Simulation summary

polar orthorhombic (Pca21) HfO2 with Al on 6.25% of the cation sites and Nb on 6.25% of the cation sites, (001) film at -2% biaxial strain, one quasi-random Hf28Al2Nb2O64 cell, lowest unconstrained path found for polarization reversal in 32 formula units | r2SCAN (remark: not checked against measurements; the path passes a structure below both polar states) | ferroelectric switching barrier: 33.0 meV per formula unit
Ge vacancy with added H near the interface of pseudomorphic Si0.5Ge0.5 on Si(001), at a depth of 3.5 Å in the Si0.5Ge0.5 from interface 1 | HSE06 (remark: one site in one model; not checked against measurements) | H binding energy, interstitial reference 8.1 Å into the Si0.5Ge0.5 (positive = bound), E_F at the Si0.5Ge0.5 midgap: 2.01 eV | H trapping energy relative to the H interstitial 8.1 Å into Si0.5Ge0.5 (positive = bound), E_F = E_C of Si0.5Ge0.5: 1.38 eV
the reaction H2* + Cl* → HCl* + H* on Si-terminated NiSi2(111) precovered with 9.5 Cl per nm², 1.15 nm² cell | RPBE//rev-vdW-DF2 (remark: the surface itself rearranges; the barrier may be too high, as the path starts above the reactants' lowest state; the layer rearranges into a higher form than its reference, and a lower one may exist; DFT didn't follow the whole path) | E_act vs. separately adsorbed reactants: 2.19 eV | reverse reaction barrier with respect to separately adsorbed products: 2.72 eV
polar orthorhombic (Pca21) ZrO2 with Si on 3.12% of the cation sites and Sn on 3.12% of the cation sites, stress-free, one quasi-random Zr30SiSnO64 cell, uniform polarization reversal through the tetragonal structure | PBEsol (remark: the same calculation in r2SCAN+rVV10 missed its lab check; real films switch at far lower fields) | intrinsic switching field from the maximum slope of the energy path, forward: 7.1 MV/cm | intrinsic coercive field for backward switching, from the steepest slope of the energy path: 6.4 MV/cm
wurtzite GaN [P6_3mc], Mg–Mn defect pair (MgGa–MnGa), charge +1, spin 1, about Cs symmetry, nucleus: Mg with 4 N at 2.02 to 2.14 Å, part of the defect, 3.19 Å from the atom with the most spin | PBEsol on HSE06 geometries | ²⁵Mg nuclear quadrupole coupling constant: 9.64 MHz | spin density integrated over the atom's Voronoi cell: 0.007 electrons
I_Se-doped wurtzite CdSe (P63mc, 2.78% of Se sites, 4.9×10²⁰ cm⁻³), neutral dopant repeated periodically, cell clamped at the dopant-free r2SCAN+rVV10 lattice, SO coupling ignored | TASK on r2SCAN geometries (remark: not checked against measurements) | Fermi energy measured from the bottom of the conduction band in the dopant-free host with as many added electrons and a uniform neutralizing background: 0.964 eV
bare wurtzite ZnO(10-10), ordered monolayer of the sulfonic acid C8H18O3S (R-SO3H → RSO3* + H*, R = octyl, H* on a surface anion) | BEEF-vdW on rev-vdW-DF2 geometries (remark: not checked against measurements; a small difference, which magnifies errors) | reaction energy per additional molecule as coverage goes from 2.39 to 2.98 nm⁻² (negative if favourable): -3.7 eV | reaction energy per additional molecule as coverage goes from 2.98 to 3.98 nm⁻² (negative if favourable): -1.9 eV
In2Se2Te monolayer, α-In2Se3 structure, selenium-indium-selenium-indium-tellurium from the bottom, polar starting point (bottom metal in tetrahedra, top metal in octahedra), relaxed | LDA (remark: not checked against measurements) | cell parameter a: 4.090 Å
asymmetric 69° grain boundary (-3 -7 5)/(3 -1 11) in L10 TiAl | r2SCAN + Landauer transport (remark: this method missed its lab check on pure metals' clean boundaries; without spin, though a magnetic state lies lower; its magnetic state is unsure) | resistance–area product (RA): 1.86 fΩ m² | mean reflection coefficient for electrons arriving from the (-3 -7 5) grain: 62.4 % | mean reflection coefficient for electrons arriving from the (3 -1 11) grain: 57.4 % | ballistic Landauer conductance per unit area: 0.3218 ×10¹⁵ S/m²
outward migration of atomic phosphorus at the silicon-terminated (011) surface of IrSi, axis convention b < a < c, θ(P) = 1.3 nm⁻², hop from the preferred site 0–2.15 Å deep to the preferred adsorption site | BEEF-vdW on rescaled rev-vdW-DF2 geometries (remark: not checked against measurements; a host atom moved far off its site; metastable, as a structure with a displaced host atom lies over 1 eV lower; a lower route may have been missed; the saddle leads to a state with a displaced host atom) | overall barrier height excluding zero-point energy: 0.22 eV
gaseous Al(NH2)2F | ωB97X-D3(BJ) | permanent electric dipole moment (μ): 2.38 D
amorphous InGaZnO4 with a surface OH density of 6.9 nm⁻², band of the O-H stretch of OH bonded to Al and In (one mode per cell) at the reacting site after the step O-H* + O-AlCl2* → (O)2AlCl* + HCl (earlier: AlCl3 monomer binds at O-H and loses Cl as HCl), lateral cell size 1.2 nm² | r2SCAN+rVV10 (remark: not checked against measurements; one small patch, and a learned potential made the glass; other bonds also changed, which the equation doesn't show; the product may have lower forms) | IR band intensity per simulation cell (electric field along the surface normal): 13 km/mol
AlN(10-10) surface carrying 6.5 adsorbed fluorine atoms per nm², with no adsorbates beforehand, lateral cell area of 0.93 nm² | r2SCAN+rVV10 (remark: a rebuilt layer, which a real surface needn't reach) | broken backbonds per supercell: 6
Ruddlesden-Popper Ba4Ti3O10, (001) film at -2% biaxial strain, space group Fmm2, the ideal Ruddlesden-Popper cell's axes a ≤ b | r2SCAN+rVV10 (remark: not checked against measurements) | cell length a: 3.935 Å | b: 3.935 Å | unit cell parameter c: 29.534 Å | volume per formula unit: 228.61 Å^3 | average M–X–M angle between connected octahedra: 178.3 deg
hydroxylated α-Al2O3(0001) surface with 15.3 nm⁻² of bridging OH, reaction O-H* + O-AlH2(NEtMe2)* → (O)2AlH(NEtMe2)* + H2 (later ligand exchange; following O-H* + AlH3(NEtMe2) → O-AlH2(NEtMe2)* + H2; the grafted Al is bonded to one O and one OH of the surface), periodic cell with a 1.37 nm² cross section | r2SCAN+rVV10 (remark: this method missed its lab check on barriers; the product probably has a lower form) | reverse activation energy relative to the adsorbed products: 0.93 eV
amorphous In-Ga-Zn oxide (In:Ga:Zn = 1:1:4), O atom (neighbours Zn at 1.93 Å (which has 3 O), Zn at 1.96 Å (4 O), Zn at 1.97 Å (4 O), Zn at 2.13 Å (5 O); 2.8 Å from the defect) at an O vacancy holding two H (charge 0; as two H on metals; the missing O was bonded to 1 In, 1 Ga and 2 Zn; nearest metals Ga at 1.8 Å, Zn at 2.1 Å, In at 2.4 Å, Zn at 2.6 Å and Ga at 3.3 Å) | r2SCAN (remark: not checked against measurements; a learned potential made the glass; with the core hole its sign may differ) | initial-state O 1s core-level binding energy shift relative to the O average in the defect-free film: 0.15 eV | O 1s binding energy shift without final-state effects, relative to the same atom in the absence of the defect: 0.20 eV
monoclinic ZrO2, La substituting for Zr (LaZr), total spin moment of 2 μB in the +1 charge state and 1 μB in the 0 charge state | DD-r2SCAN (remark: the same atoms are lower as another defect; from an extrapolated curve; such values missed their lab check) | energy released on relaxing charge state +1 from the equilibrium geometry of charge state 0 to its own: 1.01 eV | S_HR in charge state +1, from the geometry of charge state 0: 23
C_2O≡Si• center near the SiO2/3C-SiC(001) interface, 0.8 Å into the 3C-SiC from interface 1, total charge 0, reaction: Si• + HF → Si-F + H | r2SCAN (remark: one path at one site in one model; the released atom ends up bonded, not free; not checked against measurements) | forward activation energy: 1.51 eV
amorphous In-Ga-Zn oxide (In:Ga:Zn = 1:1:2), Zn atom (bonded to 4 O and 1 H; to 5 O without the defect; 1.77 Å from the defect) at interstitial H (charge -1; as H on metal; nearest metals Zn at 1.8 Å, Zn at 1.8 Å, Zn at 2.5 Å, Zn at 2.7 Å and In at 3.0 Å) | r2SCAN (remark: such values missed their lab check; a learned potential made the glass; usually not the lowest form at this charge) | zinc-67 quadrupolar coupling C_Q: 18.0 MHz | EFG asymmetry parameter η: 0.63
otherwise H-terminated Si(001)-2×1, gain peak (mostly the symmetric Si-H stretch of SiH3 bonded to Ge) in the infrared difference spectrum (after less before, reacting groups only, field normal to the surface, 20 cm-1 line width) of the step SiH3CH3(g) → SiH3* + CH3* (at the two atoms of one dimer (bare Si and bare Ge)), lateral cell size 2.4 nm² | r2SCAN+rVV10 (remark: the product may have lower forms) | band position (harmonic approximation): 2198 1/cm
MoSi2 [I4/mmm], decohesion at a (001) layer of rhenium atoms substituting for molybdenum, C11b-type structure, Re coverage 2.44 nm⁻² (1 per 4 in-plane primitive cells), neutral supercell, cut across a 1.33 Å interplanar gap, both faces Si-terminated | RPBE on rescaled r2SCAN geometries (remark: not checked against measurements) | change in unrelaxed cleavage energy per Re atom with respect to the pristine crystal: -0.18 eV | rigid-block cohesive strength estimated at the separation of maximum traction in r2SCAN: 32.4 GPa | relative change in peak traction compared with the pure crystal, estimated at the r2SCAN peak opening: 0.7 %
ordered Hf0.5Zr0.5O2 [Pc], W–Y defect pair (WHf–YHf), alloy with ordered site occupancies, energetically preferred defect structure taken separately for each charge | HSE06 (remark: the supercell may bias an open shell's anisotropy; not checked against measurements) | formation energy change ΔE_form at the VBM for defect charge -1 and a -1.5% hydrostatic change in cell volume: 96 meV | formation energy change ΔE_form at the VBM for defect charge -1 and a +1.5% hydrostatic change in cell volume: -85 meV | change in defect formation energy at -2% biaxial strain in the (001) plane for charge state -1, with the Fermi level at the VBM: 140 meV | change in defect formation energy at +2% biaxial strain in the (001) plane for charge state -1, with the Fermi level at the VBM: -130 meV | formation energy change ΔE_form at the VBM for defect charge -1 (uniaxial stress ∥ [100], -1% strain): -10 meV | formation energy change ΔE_form at the VBM for defect charge -1 (uniaxial stress ∥ [100], +1% strain): 8 meV
monoclinic HfO2 [P2_1/c], C–Zr defect pair (CO–ZrHf), charge +3, spin 1/2, on the O site with 3 Hf at a mean 2.08 Å, about C1 symmetry, nucleus: Zr with 6 O at 2.01 to 2.22 Å and 1 C at 2.63 Å, part of the defect, 2.63 Å from the atom with the most spin | DD-PBE0 on HSE06 geometries (remark: the isotropic part lacks core polarization) | ⁹¹Zr dipolar hyperfine term T (A∥ = a_iso + 2T): -0.81 MHz
dissociation step *MoO2(CH3)I → *MoO2I + *CH3 on the (111) facet of Mo | harmonic transition-state theory on r2SCAN+rVV10//rev-vdW-DF2 (remark: the same calculation in rev-vdW-DF2 missed its lab check on barriers) | base-10 logarithm of the forward reaction rate constant in s⁻¹ at 200 °C: 12.5 | base-10 logarithm of the forward reaction rate constant in s⁻¹ at 300 °C: 12.6 | base-10 logarithm of the forward reaction rate constant in s⁻¹ at 400 °C: 12.6